Crystal, Symmetry, Functional, Result
ScHfGa3, "Cmcm, #63", DFT-r2SCAN, states at the Fermi level per eV per atom of its element (Sc 3d) 0.66; states at the Fermi level per eV per atom of its element (Hf 5d) 0.72; states at the Fermi level per eV per atom of its element (Ga 4s) 0.016; states at the Fermi level per eV per atom of its element (Ga 4p) 0.17
Sr2AgAu3Ga4, "P-4m2, #115", DFT-r2SCAN, states at the Fermi level per eV per atom of its element (Sr 4d) 0.51; states at the Fermi level per eV per atom of its element (Ag 4d) 0.070; states at the Fermi level per eV per atom of its element (Au 5d) 0.10; states at the Fermi level per eV per atom of its element (Ga 4s) 0.046; states at the Fermi level per eV per atom of its element (Ga 4p) 0.56
SrIr4Sn6, I-42m, DFT-r2SCAN, states at the Fermi level per eV per atom of its element (Sr 4d) 0.12; states at the Fermi level per eV per atom of its element (Ir 5d) 0.19; states at the Fermi level per eV per atom of its element (Sn 5s) 0.019; states at the Fermi level per eV per atom of its element (Sn 5p) 0.17
Ti4C2ON, R-3m, DFT-r2SCAN, states at the Fermi level per eV per atom of its element (Ti 3d) 0.71; states at the Fermi level per eV per atom of its element (C 2p) 0.083; states at the Fermi level per eV per atom of its element (O 2p) 0.11; states at the Fermi level per eV per atom of its element (N 2p) 0.14
Sr2Ir3Al9, "Cmcm, #63", DFT-r2SCAN, states at the Fermi level per eV per atom of its element (Sr 4d) 0.36; states at the Fermi level per eV per atom of its element (Ir 5d) 0.25; states at the Fermi level per eV per atom of its element (Al 3p) 0.22
Ca2NiAuN, "P4/mmm, #123", DFT-r2SCAN, states at the Fermi level per eV per atom of its element (Ca 3d) 0.34; states at the Fermi level per eV per atom of its element (Ni 3d) 0.49; states at the Fermi level per eV per atom of its element (Au 5d) 0.026; states at the Fermi level per eV per atom of its element (N 2p) 0.27
Sc2Fe2Si2C, "C2/m, #12", DFT-r2SCAN, states at the Fermi level per eV per atom of its element (Sc 3d) 0.42; states at the Fermi level per eV per atom of its element (Fe 3d) 0.53; states at the Fermi level per eV per atom of its element (Si 3p) 0.14; states at the Fermi level per eV per atom of its element (C 2p) 0.097
Sc4AuSnN2, "P-6m2, #187", DFT-r2SCAN, states at the Fermi level per eV per atom of its element (Sc 3d) 0.52; states at the Fermi level per eV per atom of its element (Au 5d) 0.090; states at the Fermi level per eV per atom of its element (Sn 5s) 0.020; states at the Fermi level per eV per atom of its element (Sn 5p) 0.21; states at the Fermi level per eV per atom of its element (N 2p) 0.031
La12Fe6Ga, "Im-3, #204", DFT-r2SCAN, states at the Fermi level per eV per atom of its element (La 5d) 0.89; states at the Fermi level per eV per atom of its element (La 4f) 0.10; states at the Fermi level per eV per atom of its element (Fe 3d) 0.66; states at the Fermi level per eV per atom of its element (Ga 4s) 0.049; states at the Fermi level per eV per atom of its element (Ga 4p) 0.38
Mn4GaAlC2, "P-6m2, #187", DFT-r2SCAN, states at the Fermi level per eV per atom of its element (Mn 3d) 0.60; states at the Fermi level per eV per atom of its element (Ga 4s) 0.007; states at the Fermi level per eV per atom of its element (Ga 4p) 0.10; states at the Fermi level per eV per atom of its element (Al 3p) 0.11; states at the Fermi level per eV per atom of its element (C 2p) 0.036
Y4AlS3, "Cmmm, #65", DFT-r2SCAN, states at the Fermi level per eV per atom of its element (Y 4d) 0.54; states at the Fermi level per eV per atom of its element (Al 3p) 0.37; states at the Fermi level per eV per atom of its element (S 3p) 0.069
Nb2RhZn, "Pmmm, #47", DFT-r2SCAN, states at the Fermi level per eV per atom of its element (Nb 4d) 0.80; states at the Fermi level per eV per atom of its element (Rh 4d) 0.32; states at the Fermi level per eV per atom of its element (Zn 3d) 0.019
Ba4Bi3MgO12, "Im-3m, #229", DFT-r2SCAN, states at the Fermi level per eV per atom of its element (Ba 5d) 0.002; states at the Fermi level per eV per atom of its element (Bi 6s) 0.15; states at the Fermi level per eV per atom of its element (Bi 6p) 0.016; states at the Fermi level per eV per atom of its element (O 2p) 0.087
La4GaBiO, "Cmcm, #63", r²SCAN+rVV10, states at the Fermi level per eV per atom of its element (O 2p) 0.052
Zr2Cu2Sn, "P4/mbm, #127", DFT-r2SCAN, states at the Fermi level per eV per atom of its element (Zr 4d) 0.77; states at the Fermi level per eV per atom of its element (Cu 3d) 0.12; states at the Fermi level per eV per atom of its element (Sn 5s) 0.014; states at the Fermi level per eV per atom of its element (Sn 5p) 0.077
Sc6PtZn3, "P21/m, #11", DFT-r2SCAN, states at the Fermi level per eV per atom of its element (Sc 3d) 0.87; states at the Fermi level per eV per atom of its element (Pt 5d) 0.19; states at the Fermi level per eV per atom of its element (Zn 3d) 0.019